First-principles data

crystal; method; remark; log10 of the desorption rate constant in s⁻¹ at 200 °C; log10 of the desorption rate constant in s⁻¹ at 300 °C; log10 of the desorption rate constant in s⁻¹ at 400 °C
CH3I adsorbed on the Si/Ti termination of Ti5Si3(0001); detailed balance with unit sticking on r2SCAN+rVV10//rev-vdW-DF2; "the same calculation in rev-vdW-DF2 missed its lab check on binding energies; run without spin, with rev-vdW-DF2's change with spin added; the program warned about an electronic state; some starts fell apart, so it may be short-lived"; 1.8; 4.0; 5.5
WCl5(ads) on Si-terminated WSi2(112), tetragonal phase; detailed balance with unit sticking on rev-vdW-DF2; this method missed its lab check on binding energies; -11.9; -6.7; -3.0
Al(CH3)2Cl adsorbed on Al-terminated RuAl(100); detailed balance with unit sticking on RPBE//rev-vdW-DF2; the same calculation in rev-vdW-DF2 missed its lab check on binding energies; 9.9; 11.4; 12.4
TaI5 adsorbed on Al-terminated Al3Ta(110); detailed balance with unit sticking on r2SCAN+rVV10//rev-vdW-DF2; "the same calculation in rev-vdW-DF2 missed its lab check on binding energies; some starts fell apart, so it may be short-lived"; -12.2; -7.0; -3.4
MoOI4* on Si-terminated Mo3Si(110); detailed balance with unit sticking on rev-vdW-DF2; this method missed its lab check on binding energies; -26.0; -18.3; -12.8
C2H4 adsorbed on Co/Si-terminated CoSi2(110); detailed balance with unit sticking on rev-vdW-DF2; this method missed its lab check on binding energies; 2.6; 5.1; 6.8
AlHCl2 adsorbed on the Al/Co termination of CoAl(110); detailed balance with unit sticking on optB88-vdW//rev-vdW-DF2; the same calculation in rev-vdW-DF2 missed its lab check on binding energies; -11.2; -6.5; -3.1
atomic F adsorbed on Si-terminated C49-TiSi2(021) (axes a < c < b); detailed balance with unit sticking on RPBE//rev-vdW-DF2; the same calculation in rev-vdW-DF2 missed its lab check on binding energies; -34.8; -26.2; -20.1